Calculated properties

* N_O near the a-HfO2/a-InGa3Zn2O8 interface, z = 5.5 Å into a-HfO2 (z = 0 at interface 1), bonding neighbors: 4 Hf: HISS (remark: one site in one model; a metastable level in HSE06; includes a wider rearrangement of the stack; not converged with the cell's size; the same calculation in HSE06 missed its lab check) thermodynamic charge-state transition energy (+4/+3) measured from the valence band top of amorphous InGa3Zn2O8 3.17 eV
* N_O near the a-Al2O3/a-InGa3Zn2O8 interface, distance to interface 1 = 1.1 Å, in a-InGa3Zn2O8, nearest neighbors 2 × Ga, 1 × In: HSE06 (remark: one site in one model; a metastable level; this method missed its lab check) thermodynamic charge-state transition energy (0/-1) measured from the valence band top of amorphous InGa3Zn2O8 1.60 eV, depth of the (0/-1) defect level below the conduction band edge of amorphous InGa3Zn2O8 1.26 eV, thermodynamic charge-state transition energy (0/-1) measured from the valence band top of amorphous Al2O3 1.35 eV, depth of the (0/-1) defect level below the conduction band edge of amorphous Al2O3 4.09 eV